1. amorphous InGaZnO_x (In/Ga/Zn molar ratio 4/1/1), O atom (bonded to 3 In and 1 Ga at 2.00 to 2.42 Å), defect-free, quenched sample 4: LAK on r2SCAN geometries (remark: such values missed their lab check; a learned potential made the glass) quadrupole coupling C_Q of ¹⁷O -3.55 MHz
2. amorphous InGaZnO_x (In/Ga/Zn molar ratio 3/2/1), O atom (bonded to 2 In and 2 Ga; 3.96 Å from the defect) at an O vacancy (charge 0; the missing O was bonded to 3 In and 1 Ga; nearest metals Ga at 1.4 Å, In at 1.8 Å, In at 2.3 Å, In at 2.9 Å and Ga at 3.7 Å): LAK on r2SCAN geometries (remark: such values missed their lab check; a learned potential made the glass; the structure isn't a minimum in HSE06) quadrupole coupling C_Q of ¹⁷O 2.85 MHz
3. a-InGaZnO<sub>4</sub> (cooling rate 270 K/ps), O atom (bonded to 1 In and 2 Ga; 2.45 Å from the defect) at an O vacancy holding two H (charge 0; as two H on metals; the missing O was bonded to 2 In and 2 Ga; nearest metals Ga at 1.8 Å, In at 2.1 Å, Ga at 2.4 Å, In at 2.5 Å and In at 3.6 Å): r2SCAN (remark: such values missed their lab check; a learned potential made the glass) quadrupole coupling C_Q of ¹⁷O 4.38 MHz, field-gradient asymmetry η 0.64
4. a-InGaO (In:Ga = 1:1), O atom (bonded to 1 In and 2 Ga; 2.78 Å from the defect) at an O vacancy holding two H (charge 0; as two H on metals; the missing O was bonded to 2 In and 1 Ga; nearest metals Ga at 1.9 Å, In at 2.1 Å, In at 2.2 Å, Ga at 3.6 Å and In at 3.7 Å): LAK on r2SCAN geometries (remark: such values missed their lab check; a learned potential made the glass) quadrupole coupling C_Q of ¹⁷O 4.74 MHz